Computed values

LAK gives the (10-10) surface of Sn3SeTe2 (P-3m1) (15.1 Å film) an E_vac − E_CBM of 3.87 eV. PBE predicts that the IrCo2Al(010) surface (Immm) (film thickness 6.1 Å) has a workfunction of 4.86 eV. r2SCAN gives the Cd3Hg2S3Se2(11-20) surface (R3m) (film thickness 4.3 Å) an E_vac − E_CBM of 3.96 eV. PBEsol predicts that a Te atom occupying a Se lattice site in CsMo3Se3 (P6_3/m) (1/12 substitution) has a lattice parameter a of 9.627 Å, a cell length c of 4.479 Å, an average bond length at the dopant site (4 nearest neighbors) of 2.812 Å and a ΔV/V (per-atom volumes) of 1.364 %. MACE-MPA-0 (machine-learned potential) predicts that a neutral C vacancy (site 1 of 2) in Zr2CN (P-3m1) (36-atom cell, from the pure elements) has an E_form of 1.37 eV. LDA predicts that W substituting for Ti in ZrTiPb2 (Pmma) (12.5% W) has a lattice parameter a of 8.352 Å, a lattice parameter b of 4.071 Å, a cell length c of 5.043 Å, an average bond length at the dopant site (12 nearest neighbors) of 3.120 Å and a ΔV/V (per-atom volumes) of -0.145 %. PBEsol gives the TiSiC2(11-20) surface (P3m1) (film thickness 6.5 Å) a specific surface energy of 2.10 J/m^2. rev-vdW-DF2 gives As substituting for Se (next to 3 Ti) in TiHfSe4 (P-3m1) (25% As) a lattice parameter a of 3.630 Å, a cell length c of 11.85 Å, an average bond length at the dopant site (3 nearest neighbors) of 2.601 Å and a ΔV/V (per-atom volumes) of -2.468 %. PBEsol predicts that Zr2NbSiN2 (Cm) has a mean atomic volume of 15.1 Å³/atom. PBEsol predicts that the tantalum phosphide(11-20) surface (P-6m2) (film thickness 6.6 Å) has a ⟨dNN⟩ of 2.460 Å, a slab thickness between the outermost nuclei of 5.097 Å and a shortest interatomic distance of 2.437 Å. LDA predicts that the half-Heusler MnNiAs(110) surface (film thickness 8.0 Å) has a magnetic moment per atom of 1.32 Bohr magnetons per atom. revPBE predicts that the SiHfO4(100) surface (P4/nbm) (film thickness 5.0 Å) has an E_vac − E_CBM of 2.65 eV. PBEsol predicts that Ti2CO (R-3m) has a lowest q = 0 optical phonon frequency ν_opt (minus sign if imaginary) of 246.9 1/cm. HSE03 predicts that a sheet of TlGaGe2Te2 (R3m) (1-layer slab) (remark: doubtful) has an E_vac − E_VBM of 5.20 eV. PBE+D3 predicts that the Al3P2As(010) surface (Imm2) (film thickness 5.9 Å) has an E_vac − E_VBM of 5.35 eV. AM05 gives a Ta atom occupying a Hf lattice site (site 1 of 2) in Hf2GeSiO8 (I-4) (1/4 substitution) (remark: doubtful: it includes the strain energy of another functional's geometry) an energy of substitution of 3.89 eV.